Formula; Space group; System; Functional; Volume [Å^3/atom]
Ti2MoGe6; C222; -; DFT (r2SCAN); 15
WIrCoCu; F-43m; -; DFT (r2SCAN); 13
YbCd2P2; P-3m1; -; mBEEF; 22
Zn2SnGeP4; C2; I-4 order; hybrid DFT (HSE06); 21
La-Ca compound LaCa6; R-3; -; HSEsol; 42
Li4Co7O16 (lithium cobalt oxide); P2_1; -; vdW-DF2; 10
RbHg2InTe4; I222; -; DFT (PBEsol); 37
Mn3Fe3Pt2Ni2; P4mm; -; PET-OMat-S (machine-learned potential); 13
SrAg2S2; I41/amd; -; DFT (PBEsol); 23
B6NP5; Pmm2; -1.5% biaxial strain in the (001) plane; DFT (PBEsol); 10
Mg3Cu2Pb2P4 (magnesium copper lead phosphide); P-3m1; -; DFT (r2SCAN); 20
InGa3P2As2; P3m1; -; DFT (r2SCAN); 23